DFT results

| crystal | case | method | remark | result |
|---|---|---|---|---|
| clean hexagonal La2O3(0001) | surface O atom (bonded to 4 La; 1.1 Å below the adsorbate-free surface's top heavy atom) beside reacted EtSH (split into C2H5S (on La) and H (on O)), surface concentration Γ = 0.83 nm⁻² | r2SCAN ΔSCF on r2SCAN+rVV10 geometries | its lab check passed, but had no case like this; the substrate's O line converged slowly; other products may be lower | initial-state component of the O 1s binding energy shift with respect to the substrate line -0.33 eV |
| Cu2O(111) (clean surface) | O atom (bonded to C; accepting an H bond from O) of intact adsorbed hexafluoroacetylacetone (enol), surface concentration Γ = 0.81 nm⁻² | r2SCAN ΔSCF on r2SCAN+rVV10 geometries | its lab check passed, but had no case like this; another termination may be more stable; the surface is metastable, as it has a lower form; includes a rearrangement of the slab; at best metastable, as a reacted form is lower | initial-state component of the O 1s binding energy shift with respect to the substrate line -0.68 eV |
| hydroxylated monoclinic ZrO2(-111), with 4.5 bridging OH per nm² | O atom (bonded to C, and to Zr of the surface) of intact adsorbed dicobalt hexacarbonyl tert-butylacetylene, coverage 0.75 per nm² | r2SCAN ΔSCF on r2SCAN+rVV10 geometries | its lab check passed, but had no case like this; at best metastable, as a reacted form is lower | initial-state component of the O 1s binding energy shift with respect to the substrate line 3.36 eV |
| bare m-HfO2(001) surface | O atom (bonded to O and 2 Hf of the surface) of adsorbed atomic O, surface concentration Γ = 0.95 nm⁻² | r2SCAN ΔSCF on r2SCAN+rVV10 geometries | not checked against measurements; the surface is metastable, as it has a lower form | O 1s binding-energy shift excluding final-state relaxation, relative to O coordinated to 2 H in gaseous H2O 1.90 eV |
| Si4O5N2 film on the Si(001) substrate | O atom (bonded to 2 Si at 1.64 Å with an angle of 166°; 2.2 Å from the defect's centre; 0.4 Å into the amorphous Si4O5N2 from the interface) at an N vacancy (charge 0; spin moment 1 μB; 0.4 Å into the amorphous Si4O5N2 from the interface) in a stack | PBEsol ΔSCF on HSE06 geometries | atoms' shifts narrowly missed their lab check; one small model of the interface | O 1s ΔBE, initial-state part (with defect minus without, same atom) 0.20 eV; contribution of final-state screening to the oxygen 1s XPS shift compared with the same atom without the defect -0.26 eV |
| amorphous Al2O3 on amorphous InGaZnO4 | O atom (bonded to 1 H at 0.99 Å, 1 Ga at 1.91 Å and 1 Zn at 1.98 Å; bonded to the added H; 1.5 Å into the amorphous InGaZnO4 from the interface) at Fe on Ga's site with added H (charge +1; spin moment 5 μB; 1.6 Å into the amorphous InGaZnO4 from the interface) in a stack | PBEsol ΔSCF on HSE06 geometries | atoms' shifts narrowly missed their lab check; one small model of the interface | O 1s ΔBE, initial-state part (with defect minus without, same atom) 1.64 eV; contribution of final-state screening to the oxygen 1s XPS shift compared with the same atom without the defect 0.58 eV |
| bare RuAl(110) | O atom (bonded to C; O-C 1.15 Å; one of 2 alike) of intact adsorbed dicobalt hexacarbonyl tert-butylacetylene, coverage 1.00 per nm² | r2SCAN ΔSCF on r2SCAN+rVV10 geometries | not checked against measurements; partly dissociated, with a bond stretched by over 18%; at best metastable, as a reacted form is lower | initial-state part of the O 1s shift (relative to O bonded to C in gaseous CCTBA, after adding the adsorbate-free surface's work function) -0.57 eV |
| bare (111)-oriented copper surface | O atom (bonded to C and Si, and to Cu of the surface; one of 2 alike) of intact adsorbed SiMe(OMe)3, surface concentration Γ = 1.14 nm⁻² | r2SCAN ΔSCF on r2SCAN+rVV10 geometries | not checked against measurements | initial-state part of the O 1s shift (relative to O bonded to C and Si in gaseous SiMe(OMe)3, after adding the adsorbate-free surface's work function) 2.25 eV |
| hydroxylated (0001) surface of wurtzite ZnO with 5.6 bridging OH groups per nm² | surface O atom (bonded to Zn, and to Cl of the adsorbate; accepting an H bond from O; 0.7 Å above the adsorbate-free surface's top heavy atom) beside reacted Cl2 (split into Cl (on Zn) and Cl (on O and Zn)), surface concentration Γ = 0.92 nm⁻² | r2SCAN ΔSCF on r2SCAN+rVV10 geometries | its lab check passed, but had no case like this; the slab has an unscreened polarization field; the slab's own field lowers the top's lines by roughly 0.2 eV against the substrate's; other products may be lower | initial-state component of the O 1s binding energy shift with respect to the substrate line 0.87 eV |
| bare Ir(111) | O atom (bonded to N) of intact adsorbed Co(CO)3(NO), coverage 0.98 per nm² | r2SCAN ΔSCF on r2SCAN+rVV10 geometries | not checked against measurements; at best metastable, as a reacted form is lower | O 1s BE shift, initial-state part (adsorbate-free surface WF added, reference: O bonded to N in gas-phase Co(CO)3(NO)) 0.80 eV |
| α-cristobalite SiO2(101) with 4.9 Q³ silanols/nm² | O atom (in C2H7O3Si; bonded to 2 O) of the adsorbed product of the step O-SiHMe2* + O3 → O-SiMe2(OOOH)* (earlier: SiH2Me2 binds at O-H and loses H as H2), surface concentration Γ = 0.61 nm⁻² | r2SCAN ΔSCF on r2SCAN+rVV10 geometries | not checked against measurements; the product may have lower forms | initial-state part of the O 1s shift (relative to O bonded to 2 O in gaseous O3) -4.67 eV |
| non-crystalline ZrO2 layer over a non-crystalline SiO2 underlayer | O atom (bonded to 3 Zr at 2.00 to 2.39 Å; 1.6 Å from the defect's centre; 2.0 Å into the amorphous ZrO2 from the interface) at an O vacancy (charge +1; spin moment 1 μB; 2.8 Å into the amorphous ZrO2 from the interface) in a stack | PBEsol ΔSCF on HSE06 geometries | atoms' shifts narrowly missed their lab check; one small model of the interface; includes a wider rearrangement of the stack; atoms move off their sites | initial-state term of the O 1s XPS chemical shift, measured from the mean peak position within the amorphous ZrO2 layer of the model without the defect -0.06 eV; screening contribution to the O 1s binding-energy shift with respect to the average inside the a-ZrO2 without the defect -0.10 eV |
| a-HfO2/1L-MoS2 heterostructure | O atom (bonded to 1 H at 0.97 Å and 2 Hf at 2.10 to 2.17 Å; bonded to the added H; 1.1 Å into the amorphous HfO2 from the interface) at Cl on S's site with added H (charge +1; spin moment 1 μB; 0.6 Å into the monolayer MoS2 from the interface) in a stack | PBEsol ΔSCF on HSE06+D3(BJ) geometries | atoms' shifts narrowly missed their lab check; one small model of the interface | initial-state term of the O 1s XPS chemical shift, measured from the mean peak position within the amorphous HfO2 layer of the model without the defect 1.01 eV; screening contribution to the O 1s binding-energy shift with respect to the average inside the a-HfO2 without the defect 0.44 eV |